DFT results

r2SCAN+rVV10 run on unpassivated (010)-oriented NiSi (Pnma axes, with b the smallest lattice constant), reaction C4H9S* → C4H9* + S* at a full inhibitor layer of butanethiol (bound by BuSH → C4H9S* + H*; 4.4 per nm²), simulation cell cross-section 1.13 nm² (remark: the slab has a lower form) finished: d_TS(S–C) of the bond cleaved in the reaction = 2.45 Å, lower bound on the saddle-point imaginary frequency = 220 1/cm